Calculated properties

Crystal, Case, Functional, Remark, Isotropic ²³Na HFCC [MHz], ²³Na axial hyperfine parameter b (with A∥ = a + 2b) [MHz]
α-quartz O₂Si, "complex formed by a substitutional Zr impurity at the Si site and a Na interstitial, charge 0, spin 1/2, about C1 symmetry, nucleus: Na with 6 O at 2.14 to 2.47 Å, part of the defect, 3.16 Å from the atom with the most spin", r2SCAN on HSE06 geometries, this charge is never the stable one; the isotropic part lacks core polarization, 12.3, 0.52
sapphire (Al₂O₃), "substitutional Na impurity at the Al site, charge 0, spin 1, about C1 symmetry, nucleus: Na with 6 O at 2.04 to 2.24 Å, part of the defect, 2.1 Å from the atom with the most spin", r2SCAN on HSE06 geometries, the isotropic part lacks core polarization, -1.96, -3.36